Calculated properties

Ag$_3$Sb in Fm$\bar{3}$m; DFT (r2SCAN); mass density 9.36 g/cm³; cohesive energy E$_c$ 2.67 eV per atom; density of states at the Fermi level 0.234 per eV per atom; vs measured: Ag3Sb (dyscrasite, Pmm2): density = 9.75 g/cm³ (calculated from X-ray cell)
Mn2TaO6 in P42/mnm; DFT (r2SCAN); mass density 6.92 g/cm³; cohesive energy E$_c$ 5.93 eV per atom; density of states at the Fermi level 0.173 per eV per atom